MgPt$_{3}$O$_{8}$ [#166] was studied in r²SCAN+rVV10, where its unscreened plasma frequency equals 0.62 eV, its square root of the mean-square Fermi velocity equals 1.72 ×10⁵ m/s, its figure of merit ρ$_{0λ}$ equals 229 ×10⁻¹⁶ Ω m², its lowest free-carrier plasma energy equals 0.48 eV, its largest principal plasma frequency equals 0.68 eV and its resistivity × MFP along the best axis equals 191 ×10⁻¹⁶ Ω m².

Within DFT-r2SCAN, La$_{2}$WN$_{3}$ [#71] is found to have an unscreened plasma frequency of 3.57 eV, a square root of the mean-square Fermi velocity of 4.53 ×10⁵ m/s, a figure of merit ρ$_{0λ}$ of 19.6 ×10⁻¹⁶ Ω m², a lowest free-carrier plasma energy of 2.17 eV, a largest principal plasma frequency of 4.41 eV and a resistivity × MFP along the best axis of 13.3 ×10⁻¹⁶ Ω m².

La2Y3Sn2 [C2/m] was studied in DFT-r2SCAN, where its unscreened plasma frequency equals 1.27 eV, its square root of the mean-square Fermi velocity equals 2.00 ×10⁵ m/s, its figure of merit ρ$_{0λ}$ equals 66.6 ×10⁻¹⁶ Ω m², its lowest free-carrier plasma energy equals 0.37 eV, its largest principal plasma frequency equals 1.85 eV and its resistivity × MFP along the best axis equals 33.2 ×10⁻¹⁶ Ω m².

Mn$_{2}$TeSe$_{3}$ [#164] was studied in r²SCAN+rVV10, where its unscreened plasma frequency equals 2.79 eV, its square root of the mean-square Fermi velocity equals 4.31 ×10⁵ m/s, its figure of merit ρ$_{0λ}$ equals 29.8 ×10⁻¹⁶ Ω m², its lowest free-carrier plasma energy equals 2.45 eV, its largest principal plasma frequency equals 2.94 eV and its resistivity × MFP along the best axis equals 26.3 ×10⁻¹⁶ Ω m².